First-principles data

DFT (LDA) gives a neutral silicon vacancy (V_Si) in B27 TiSi (Si-rich limit, 32-atom supercell) (remark: doubtful: it includes the strain energy of another functional's geometry) a formation enthalpy of 3.21 eV. DFT-PBE gives a neutral selenium vacancy (V_Se) (site 3 of 4) in Cd4ZnSe4Te (space group Cm, No. 8) (30-atom cell, chemical potentials of the pure elements) a formation enthalpy of 2.68 eV. DFT-PBEsol gives a neutral gold-on-magnesium antisite defect (Au_Mg) in B2 MgAu (Mg-rich limit, 32-atom supercell) a formation enthalpy of 2.15 eV. DFT-PBE gives neutral interstitial nitrogen (N_i) in MnB2 (space group P6/mmm, No. 191) (Mn-rich limit, 24-atom supercell) (remark: not the ground state) a formation enthalpy of 4.78 eV. DFT (LDA) gives a neutral O vacancy in alpha-cristobalite SiO2 (space group P43212) (24-atom cell, Si-rich) a formation enthalpy of 0.85 eV. DFT-PBE predicts that a neutral arsenic-on-phosphorus antisite defect (As_P) in Al4PAs2Sb (space group P-42m, No. 111) (64-atom cell, chemical potentials of the pure elements) has a formation enthalpy of 0.18 eV. DFT-PBE gives a neutral carbon-on-nitrogen antisite defect (C_N) in Nb3CN2 (space group R32, No. 155) (24-atom cell, chemical potentials of the pure elements) (remark: doubtful: it includes the strain energy of another functional's geometry) a formation enthalpy of 2.18 eV. DFT (LDA) gives a neutral aluminum vacancy (V_Al) (site 4 of 4) in Ga4Al4P3As5 (space group Pm, No. 6) (32-atom cell, chemical potentials of the pure elements) (remark: doubtful: it includes the strain energy of another functional's geometry) a formation enthalpy of 4.48 eV. DFT-r2SCAN predicts that a neutral selenium vacancy (V_Se) in Na2SeO4 (space group Fddd, No. 70) (28-atom cell, chemical potentials of the pure elements) has a formation enthalpy of 10.59 eV. r2SCAN+SOC gives a neutral nitrogen vacancy (V_N) (site 1 of 3) in ordered Hf0.2Ti0.8N (space group R-3m, No. 166) (40-atom cell, chemical potentials of the pure elements) (remark: doubtful: it includes the strain energy of another functional's geometry) a formation enthalpy of 3.22 eV. DFT-PBE predicts that a neutral chlorine vacancy (V_Cl) (1-fold site) in Cs2Ge2Cl3Br3 (space group Cm, No. 8) (30-atom cell, chemical potentials of the pure elements) (remark: doubtful: it includes the strain energy of another functional's geometry) has a formation enthalpy of 2.73 eV. DFT-PBE predicts that a neutral cobalt-on-aluminum antisite defect (Co_Al) in CoCuAl4 (space group P4/mmm, No. 123) (24-atom cell, chemical potentials of the pure elements) has a formation enthalpy of 0.20 eV. DFT-r2SCAN gives a neutral sulfur-on-selenium antisite defect (S_Se) in a sheet of WSSe (36-atom cell, chemical potentials of the pure elements) a formation enthalpy of -0.55 eV. DFT-PBE gives a neutral Ti vacancy in Hf3TiN4 (space group Pm-3m) (32-atom cell, from the pure elements) (remark: doubtful) a formation enthalpy of 1.69 eV. DFT-PBEsol gives a neutral germanium vacancy (V_Ge) in MoGeSi (space group I4mm, No. 107) (27-atom cell, chemical potentials of the pure elements) a formation enthalpy of 2.76 eV. DFT (LDA) gives a neutral molybdenum vacancy (V_Mo) (site 3 of 4) in Mo4S4Se3Te (space group P3m1, No. 156) (36-atom cell, chemical potentials of the pure elements) (remark: doubtful: it includes the strain energy of another functional's geometry) a formation enthalpy of 5.87 eV. DFT-PBE predicts that a neutral Ge vacancy (site 3 of 4) in Sn3SiGe4 (space group P3m1) (32-atom cell, from the pure elements) (remark: doubtful: it includes the strain energy of another functional's geometry) has a formation enthalpy of 1.15 eV. r2SCAN+rVV10 predicts that a neutral Na interstitial in Na2PtC2 (space group P-3m1) (30-atom cell, from the pure elements) (remark: doubtful) has a formation enthalpy of -0.29 eV. DFT-PBE predicts that a neutral antimony-on-bismuth antisite defect (Sb_Bi) in In2SbBi (space group R3m, No. 160) (+0.8% biaxial strain in the (0001) plane (cubic {111}), 28-atom supercell, referenced to the pure elements) (remark: doubtful: it includes the strain energy of another functional's geometry) has a formation enthalpy of -0.36 eV. DFT-PBE gives a neutral antimony-on-indium antisite defect (Sb_In) (site 1 of 6) in In3As2Sb (space group Pm, No. 6) (24-atom cell, chemical potentials of the pure elements) (remark: doubtful) a formation enthalpy of 1.30 eV. SevenNet-0 (machine-learned potential) gives a neutral tellurium vacancy (V_Te) in ordered In0.5Ga0.5Te (space group R-3m, No. 166) (28-atom cell, chemical potentials of the pure elements) a formation enthalpy of 0.84 eV. DFT-r2SCAN gives a neutral In vacancy (site 5 of 5) in In5AlAs6 (space group P3m1) (36-atom cell, from the pure elements) (remark: doubtful) a formation enthalpy of 3.76 eV. PBEsol+D3(BJ) predicts that a neutral Hg vacancy (site 2 of 6) in Hg6SeTe5 (space group P3m1) (36-atom cell, from the pure elements) (remark: doubtful: it includes the strain energy of another functional's geometry) has a formation enthalpy of 1.72 eV. PET-OMat-S (machine-learned potential) gives a neutral selenium-on-sulfur antisite defect (Se_S) (site 3 of 3) in Hf3Zr2S3Se7 (space group P3m1, No. 156) (45-atom cell, chemical potentials of the pure elements) (remark: doubtful: it includes the strain energy of another functional's geometry) a formation enthalpy of 0.39 eV.